Calculated properties

GGA-PBEsol gives V3SiC (001) (space group Pnma, no. 62) (16.7 Å slab) an E_vac − EF of 4.3 eV.

r²SCAN predicts that V_As⁰ in Al4P3As (space group Amm2, no. 38) (relative to the pure elements, supercell of 32 atoms) has an E_f of 4.5 eV.

MGGAC predicts that Ba2CuGa3Al4 (space group P-4m2, no. 115) has a near-Fermi-level density of states (DOS, window half-width ≈ 0.4 eV) of 0.326 states/eV per atom.

HSE predicts that BaAuBiSe3 (space group P2_1/m, no. 11) has a hole effective mass (harmonic mean over directions) of 1.209 m₀.

r2SCAN+SOC gives K_Cs⁰ in Cs2K2CdP2 (space group R-3m, no. 166) (relative to the pure elements, supercell of 49 atoms) (remark: doubtful: it includes the strain energy of another functional's geometry) an E_f of 0.1 eV.

HSE predicts that Y3Sb2Te (11-20) (space group P-3m1, no. 164) (8.6 Å slab) has an E_vac − EF of 3.4 eV.

WC predicts that the (110) surface of Ca4ZnAl (space group P4/mmm) (7.8 Å film) (remark: doubtful: it includes the strain energy of another functional's geometry) has a surface energy σ of 0.7 J/m².

MACE-MPA-0+D3(BJ) (machine-learned potential) predicts that Ca3MgO12 (space group C2, no. 5) has a S-wave velocity of the polycrystalline material of 3.478 km s⁻¹ and an elastic-constant Debye temperature TD of 512.6 K.